| Crystal | Symmetry | Case | Functional | Remark | Result |
|---|---|---|---|---|---|
| magnesium nickel oxide (Mg3NiO4) | Pm-3m | - | r2SCAN+rVV10 | - | maximum local spin moment 1.570 μB |
| CuSnF6 | P-1 | - | SCAN+rVV10 | - | maximum local spin moment 0.833 μB |
| copper(II) metasilicate | Pmma | (001)-plane biaxial strain: +1%, cell clamped out of plane | vdW-DF-C09 | not the ground state | maximum local spin moment 0.001 μB |
| NiSnO3 | R-3 | - | PBEsol+SOC | - | maximum local spin moment 1.558 μB; magnitude of the largest atomic orbital magnetic moment 0.155 μB |